Calculations on K2ICl (P4/mmm) with LAK yield an energy of mixing from KCl and KI in the Fm-3m structure of 67.17 meV/atom.